Calculated properties

According to PET-OMat-S (machine-learned potential), Ge substituting for In (site 2 of 2) in In3AlAs2Sb2 (Amm2) (1 in 12) has a ΔE_sub of 0.67 eV.
According to r²SCAN+rVV10, Au substituting for Zn in CaZnAl (C2/m) (1 in 12) has a ΔE_sub of -1.06 eV.
At the LDA level, sodium substituting for niobium in lithium niobite (NbLiO2) (1 in 8) (remark: doubtful: it includes the strain energy of another functional's geometry) shows a ΔE_sub of 3.38 eV.
At the SOGGA level, Cl substituting for N in Mn6CN2 (P-31m) (1 in 6) (remark: doubtful: it includes the strain energy of another functional's geometry) shows a ΔE_sub of 5.55 eV.
According to LDA, germanium substituting for arsenic in As2O3 (C2) (1 in 12) (remark: doubtful: it includes the strain energy of another functional's geometry) has a ΔE_sub of 0.32 eV.
According to r²SCAN, iron substituting for indium (9-fold site) in In3La5O (Fmmm) (1 in 12) has a ΔE_sub of 3.04 eV.
According to PBEsol, chlorine substituting for sulfur in Cu3TiS4 (P-43m) (1 in 16) has a ΔE_sub of -0.76 eV.
According to PET-OMAD-S (machine-learned potential), germanium substituting for bismuth in BiCu4P10 (R3m) (1 in 4) has a ΔE_sub of -0.30 eV.